PET-MAD (a learned potential) run on a (11-24) grain boundary in Ru finished: boundary energy = 1.69 J/m², excess volume = 0.334 Å
DFT-r2SCAN run on Ir Σ27(115) grain boundary finished: boundary energy = 1.67 J/m², excess volume = 0.336 Å, specific resistance = 0.5952 fΩ m²
PET-MAD (a learned potential) run on Mo Σ5(100) twist GB finished: boundary energy = 2.10 J/m², excess volume = 0.124 Å
DFT-r2SCAN run on a Σ3(111) grain boundary in Co finished: boundary energy = 0.151 J/m², excess volume = -0.0170 Å, specific resistance = 0.2163 fΩ m²
PET-MAD (a learned potential) run on Σ3 twist (110) grain boundary in Rh, second form finished: boundary energy = 1.39 J/m², excess volume = 0.219 Å
DFT-r2SCAN run on Σ19(331) coincidence site lattice (CSL) boundary of Cu finished: boundary energy = 0.916 J/m², excess volume = 0.262 Å, specific resistance = 0.2044 fΩ m²